Calculated properties

- A-lanthanum sesquioxide, (v_La–Hf_La) defect complex, charge 0, on the O site with 4 La at 2.37 to 2.45 Å, atom: Hf with 6 O at 2.04 to 2.23 Å, part of the defect: r²SCAN Bader charge of Hf (ground state) 2.55 e
- monoclinic hafnium(IV) oxide (P21/c), (Ta_Hf–Ca_Hf) defect complex, in the q = -1 charge state: r²SCAN Bader charge of Hf (mean over 2 atoms 4.4 Å from the defect's centre) 2.65 e, Bader charge of Hf (one atom 4.5 Å from the defect's centre) 2.65 e